Simulation summary

Task: estimate the DFT-r2SCAN result for an In atom (bonded to 6 O at 2.05 to 2.42 Å) in amorphous InGaZnO4 of low density (5.53 g/cm³) (defect-free, quenched sample 5) (remark: such values missed their lab check, which had only other elements; a learned potential made the glass).
Answer: ¹¹⁵In quadrupole coupling C_Q (eQV_zz/h) 171 MHz and EFG asymmetry parameter η 0.82